{"compound": "ClO12P3Pb5", "space_group": "P6_3/m, No. 176", "method": "r²SCAN shifted to the HSE06 gap", "refractive index at long wavelengths": 2.00, "electronic permittivity": 4.01, "refractive index at 589 nm": 2.05, "birefringence at long wavelengths": 0.002, "birefringence at 589 nm": 0.002, "Abbe number": 32, "experiment": "refractive index 2.06 (pyromorphite, at 589 nm, single value), size of the birefringence 0.008 (pyromorphite, single crystal, at 589 nm)"}